We ran HSE06 hybrid DFT on the (10-10) surface of Fe7Co2 (P-3m1) (3.4 Å film) and found that its average DOS within approximately ±0.2 eV of the Fermi level is 0.298 states/eV per atom, its spin polarization ratio near the Fermi energy is -8.06 % and its maximum local spin moment is 3.237 Bohr magnetons.

We ran TM on the (010) surface of Hf3ZrC2N2 (C2/m) (8.1 Å film) and found that its average DOS within approximately ±0.2 eV of the Fermi level is 0.346 states/eV per atom.

We ran HSE06 hybrid DFT on the (0 1 0) La2WMoC3 surface (Cm, #8) (d_slab = 6.8 Å) and found that its theoretical energy gap is 0.0 eV.

When Br incorporated on the I sublattice (Br(I)) in a sheet of thorium nitride iodide (with 25% bromine) is calculated with r2SCAN meta-GGA, the electron affinity χ is 3.0 eV.

We ran DFT (PBEsol) on ordered Zr0.75Ti0.25NH (I4mm, #107) and found that its formation energy is -1.0 eV/atom.

When the (10-10) rubidium nickel tribromide surface (P6_3/mmc, #194) (d_slab = 18.8 Å) is calculated with r2SCAN meta-GGA (remark: not the ground state), the VBM depth below vacuum is 5.4 eV.

We ran HSE06 hybrid DFT on Hg2ZnSeTe2 (P3m1, #156) and found that its theoretical HOMO-LUMO energy gap ΔE_HL is 0.125 eV.

We ran HSE06 hybrid DFT on NaAgGa2Te4 (I-42m, #121) and found that its V/N is 32 Å³/atom.

We ran r2SCAN+D3(BJ) on a neutral Si monovacancy (V(Si)) in YRhPtSi2 (I-4m2, #119) (simulation box of 25 atoms) and found that its average DOS within approximately ±0.4 eV of the Fermi level is 0.457 states/eV per atom.

We ran r2SCAN+SOC on the neutral C self-interstitial (C(i)) in Hf6TiC7 (R-3m, #166) (simulation box of 42 atoms) and found that its average DOS within approximately ±0.4 eV of the Fermi level is 0.152 states/eV per atom.

When HfInN2 (P4/nmm, #129) is calculated with DFT (PBEsol), the V/N is 12 Å³/atom.

We ran DFT-LDA on the (1 1 0) RbK2H2F surface (I4/mmm, #139) (d_slab = 11.2 Å) and found that its VBM depth below vacuum is 3.8 eV.

When the (1 0 0) ordered InCl0.6I0.4 surface (C2/m, #12) (d_slab = 12.7 Å) is calculated with DFT (PBEsol), the VBM depth below vacuum is 5.0 eV.

When ordered BeSn0.5Ge0.5P2 (I-4, #82) is calculated with DFT (PBEsol), the cell parameter a is 5.276 Å, the unit-cell edge length c is 10.62 Å, the density ρ is 3.745 g/cm³, the mean nearest-neighbour distance is 2.229 Å and the average distance between Be and its 4 nearest neighbours is 2.174 Å.

When BaNi4Ga6 (P-6m2, #187) is calculated with r2SCAN meta-GGA, the average DOS within approximately ±0.4 eV of the Fermi level is 0.394 states/eV per atom.

We ran DFT (PBEsol) on a neutral O monovacancy (V(O)) in YMn7O12 (Im-3, #204) (simulation box of 40 atoms) (remark: not the ground state) and found that its average DOS within approximately ±0.4 eV of the Fermi level is 0.487 states/eV per atom, its spin polarization ratio near the Fermi energy is -18.33 %, its total magnetic moment per cell is 53.38 Bohr magnetons and its maximum local spin moment is 3.725 Bohr magnetons.

When the (11-20) Cu3Al surface (P3m1, #156) (d_slab = 5.3 Å) is calculated with r2SCAN+D4, the work function is 4.3 eV.

We ran PBEsol+DMFT on the (0 1 0) SrAgCrTe3 surface (P2_1/m, #11) (d_slab = 8.4 Å) and found that its long-time d-shell moment in the paramagnet (maximum over sites) is 3.595 Bohr magnetons and its largest instantaneous d-shell moment m_inst is 3.789 Bohr magnetons.

We ran r2SCAN+D3(BJ)+SOC on a neutral Ir vacancy in NaIrS2 (P-3m1) (36-atom cell, from the pure elements) and found that its ΔE_f is 2.6 eV.

When the (11-20) Ba2ZnAl surface (R3m, #160) (d_slab = 6.7 Å) is calculated with r2SCAN+SOC, the surface formation energy is 0.5 J/m².

When the (11-20) La2AgSi3 surface (P-6m2, #187) (d_slab = 8.4 Å) is calculated with HSE06 hybrid DFT, the work function is 3.6 eV.

When a neutral In monovacancy (V(In)) in Ca4InSb (P4/mmm, #123) (simulation box of 24 atoms) is calculated with HSE06 hybrid DFT, the average DOS within approximately ±0.4 eV of the Fermi level is 0.395 states/eV per atom.

We ran PET-OMat-S (machine-learned potential) on Co4Pt5Ni4 (I4/m, #87) and found that its C44 is 115.4 GPa, its ν_VRH is 0.307, its longitudinal wave velocity of the polycrystalline aggregate is 4.595 km s⁻¹, its v_t (polycrystal) is 2.425 km s⁻¹ and its Debye characteristic temperature from elastic data is 344.4 K.

When germanium carbide (Cmc2_1, #36) is calculated with PET-OMat-S (machine-learned potential), the V/N is 12 Å³/atom.